- tetragonal Nb₂CoB₂ in P4/mbm: r²SCAN shear elastic modulus 174 GPa, elastic modulus 425 GPa